Task: estimate the DFT-PBEsol result for a (11-20)-oriented surface of CuO2Br in R-3m, #166 (film 7.9 angstroms in thickness).
Answer: net magnetic moment μ 0.01 μ_B/atom

Q: What does HSE12s give for a (10-10)-oriented surface of Mo7Ta in R-3m, #166 (film 3.9 angstroms in thickness)?
A: The WF is 4.08 eV.

Task: estimate the hybrid DFT (HSE06) result for a (11-20)-oriented surface of ZnCd4S4Te in R3m, #160 (film 6.2 angstroms in thickness).
Answer: valence band maximum below the vacuum level 6.15 eV

Q: What does N12 give for GaPdO2 in R-3m, #166 (remark: doubtful: it includes the strain energy of another functional's geometry)?
A: The heat of formation is -1.27 eV per atom.

Task: estimate the DFT-PBEsol result for Al3Gd2LaF18 in Immm, #71.
Answer: maximum phonon frequency at Γ (simulation cell) 656.3 cm⁻¹, largest local spin magnetic moment μ_spin 6.860 Bohr magnetons and LaAlF6–GdAlF6 mixing energy (Fm-3m endmembers as reference) 2.725 meV per atom

Task: estimate the PBEsol+SOC result for the (100) surface of Tb2Pd2In in P4/mbm (3.8 Å film).
Answer: electronic DOS in a window of about ±0.2 eV centered on the Fermi energy 3.611 states/eV per atom, largest local spin magnetic moment μ_spin 5.553 Bohr magnetons and magnitude of the largest atomic orbital magnetic moment 1.888 Bohr magnetons

Task: estimate the HSEsol+SOC result for a (1 0 0)-oriented surface of VAuAg2S4 in I-42m, #121 (film 5.5 angstroms in thickness) (remark: doubtful: this k-mesh is coarse for a metal).
Answer: valence band maximum below the vacuum level 6.26 eV

Q: What does hybrid DFT (HSE06) give for NbTaO5 in P4/nmm, #129?
A: The mean atomic volume is 14.1 Å3/atom.

Task: estimate the DFT (r2SCAN) result for a Mn-on-Mg substitution in B1 magnesium selenide (1 of 27 replaced).
Answer: substitution energy 1.13 eV

Q: What does DFT (r2SCAN) give for a neutral As-on-Au antisite in AuSnAs in P1 (36-atom cell)?
A: The average displacement of first-nearest-neighbor atoms away from the defect site is 0.036 Å and the max. displacement of host atoms is 0.179 Å.

Task: estimate the SCAN result for a (1 0 0)-oriented surface of Al2CaSe4 in I422, #97 (film 7.4 angstroms in thickness).
Answer: E_vac − E_CBM 3.08 eV

Task: estimate the r2SCAN+D3(BJ)+SOC result for NbWS3Se in Pm.
Answer: electronic DOS in a window of about ±0.4 eV centered on the Fermi energy 0.398 states/eV per atom